Crystal; Case; Method; Remark; Result
Mn-doped 3C-SiC (F-43m) with 3.12% of the C sites substituted (1.5×10²¹ cm⁻³); periodic array of neutral dopants, at the undoped r2SCAN lattice, site symmetry m, no spin-orbit coupling; HSE06 on r2SCAN geometries; "not checked against measurements; another form is close in energy, and other methods may prefer it"; "shift on doping of the fourth-lowest level into which the conduction band edge splits (minority spin) 0.367 eV; spectral weight of the fourth-lowest level into which the conduction band edge splits (minority spin) 22 %; shift on doping of the fifth-lowest level into which the conduction band edge splits (minority spin) 0.427 eV; spectral weight of the fifth-lowest level into which the conduction band edge splits (minority spin) 22 %"
2H-WS2 (P63/mmc) substitutionally doped with chlorine to 7.7×10²⁰ cm⁻³ (2.08% of the sulfur sites); bulk layered, fixed cell of the undoped crystal (r2SCAN+rVV10), periodic neutral dopants, 3m site, SOC excluded; TASK on r2SCAN+rVV10 geometries; "not checked against measurements; another form is close in energy, and other methods may prefer it; its carriers are neither clearly free nor bound; the conduction band edge is ill-defined"; "shift on doping of the fourth-lowest level into which the conduction band edge splits (majority spin) -0.009 eV; spectral weight of the fourth-lowest level into which the conduction band edge splits (majority spin) 21 %; shift on doping of the fifth-lowest level into which the conduction band edge splits (majority spin) 0.032 eV; spectral weight of the fifth-lowest level into which the conduction band edge splits (majority spin) 13 %"